* an As vacancy near the interface of Al2O3 on cation-terminated In0.5Ga0.5As(001), 1.9 Å into the In0.5Ga0.5As from interface 2, the lower cation-terminated (001) face of In0.5Ga0.5As against Al2O3, at a site bonded to 2 Ga + 2 In: DFT-r2SCAN (remark: one site in one model; shallow levels aren't counted; includes a wider rearrangement of the stack) stable charge across the gap of In0.5Ga0.5As 1 e